Calculated properties

| crystal | case | method | remark | activation energy Ea measured from the adsorbed state [eV] | TS energy relative to isolated reactants [eV] | Ea,rev (from adsorbed products) [eV] |
|---|---|---|---|---|---|---|
| α-cristobalite SiO2(101) with 4.9 single silanols per nm² | reaction O-Al(OMe)2* + H2O → O-Al(OH)(OMe)* + MeOH (co-reactant's ligand exchange; following O-H* + Al(OMe)3 → O-Al(OMe)2* + MeOH; the grafted Al is bonded to one O and one OH of the surface), 1.63 nm² cell | r²SCAN+rVV10 | this method missed its lab check on barriers | 0.36 | -0.72 | 0.10 |